DFT results

Compound; Space group; Method; Remark; Result
Sn4CuNi23Ge2TeSe3; P4mm; r²SCAN; the magnetic order is undecided; "maximum local magnetic moment 0.22 μ_B; magnetisation μ0M 0.01 T; abs((N_↑ − N_↓)/(N_↑ + N_↓)) at EF 6 %; FM stabilisation energy against the most favourable competing order 0.0 meV per magnetic atom"
BiHg4Ni16Fe9; P4/mmm; r²SCAN; the magnetic order is undecided; "maximum local magnetic moment 3.18 μ_B; magnetisation μ0M 1.03 T; abs((N_↑ − N_↓)/(N_↑ + N_↓)) at EF 48 %; FM stabilisation energy against the most favourable competing order 0.0 meV per magnetic atom"
Han purple (BaCuSi2O6); I4/mmm; r²SCAN+U; -; "maximum local magnetic moment 0.70 μ_B; magnetisation μ0M 0.00 T; FM stabilisation energy against the most favourable competing order -5 meV per magnetic atom"
Nb16CrNi7O48; C2; r²SCAN+U; the magnetic order is undecided; "maximum local magnetic moment 2.84 μ_B; magnetisation μ0M 0.14 T; FM stabilisation energy against the most favourable competing order -6 meV per magnetic atom"
TaVAl2B8; Pmma; r²SCAN; -; "maximum local magnetic moment 0.78 μ_B; magnetisation μ0M 0.00 T; abs((N_↑ − N_↓)/(N_↑ + N_↓)) at EF 0.00 %; FM stabilisation energy against the most favourable competing order -36 meV per magnetic atom"
CaCu3Pt4O12; Im-3; r²SCAN; -; "maximum local magnetic moment 0.61 μ_B; magnetisation μ0M 0.00 T; FM stabilisation energy against the most favourable competing order -8 meV per magnetic atom"
Ru7Co; P-6m2; r²SCAN; -; "maximum local magnetic moment 1.44 μ_B; magnetisation μ0M 0.00 T; abs((N_↑ − N_↓)/(N_↑ + N_↓)) at EF 0.00 %; FM stabilisation energy against the most favourable competing order -39 meV per magnetic atom"
Co2Mn2GeSi; P21/m; r²SCAN; -; "maximum local magnetic moment 3.45 μ_B; magnetisation μ0M 1.24 T; abs((N_↑ − N_↓)/(N_↑ + N_↓)) at EF 72 %; FM stabilisation energy against the most favourable competing order 33 meV per magnetic atom"